Simulation summary

* NbMo2S2Se4 (Cm): LDA (remark: doubtful: it includes the strain energy of another functional's geometry) formation energy from the elements -0.88 eV per atom
* TiF (R-3m), 2D form, layer count 1: PBEsol+DMFT largest paramagnetic-state d-shell local moment at long times 0.072 μ_B, max. instantaneous d moment 1.552 μ_B, ratio of the quasiparticle effective mass to the band mass 1.247